{"formula": "KBa4Sb3O", "sg": "Fmmm", "case": "yttrium atom occupying a barium lattice site, substituted fraction x = 1/16", "xc": "r²SCAN+D3(BJ)", "remark": "doubtful: it includes the strain energy of another functional's geometry", "ΔE_sub [eV]": 0.4}
{"formula": "Hf2ZrTiSi4", "sg": "Pm", "case": "arsenic atom occupying a silicon lattice site (site 1 of 4), substituted fraction x = 1/16", "xc": "r²SCAN", "remark": "doubtful: it includes the strain energy of another functional's geometry", "ΔE_sub [eV]": 0.3}
{"formula": "TiNbCN", "sg": "P4/mmm", "case": "lead atom occupying a niobium lattice site, substituted fraction x = 1/8", "xc": "PET-OMAD-S (machine-learned potential)", "ΔE_sub [eV]": 7.6}
{"formula": "pyrite-type HAlO2", "case": "fluorine atom occupying an oxygen lattice site, substituted fraction x = 1/16", "xc": "r²SCAN+rVV10", "remark": "doubtful: it includes the strain energy of another functional's geometry", "ΔE_sub [eV]": 3.4}
{"formula": "InGaAl2N4", "sg": "Pm", "case": "Sn substituting for Ga, 1 in 4", "xc": "SCAN", "remark": "doubtful: it includes the strain energy of another functional's geometry", "ΔE_sub [eV]": 2.9}
{"formula": "ordered Hf0.5Zr0.5", "sg": "P-6m2", "case": "tantalum atom occupying a zirconium lattice site, biaxial ε∥ = +2% on (0001), doping level 1/18", "xc": "SevenNet-0 (machine-learned potential)", "ΔE_sub [eV]": 0.4}
{"formula": "Mo3CrN4", "sg": "P-6m2", "case": "oxygen atom occupying a nitrogen lattice site (next to 6 Mo), substituted fraction x = 1/16", "xc": "PBE", "remark": "doubtful", "ΔE_sub [eV]": -0.6}
{"formula": "face-centered cubic iridium", "case": "substitutional manganese impurity, substituted fraction x = 1/27", "xc": "PBEsol", "ΔE_sub [eV]": -0.8}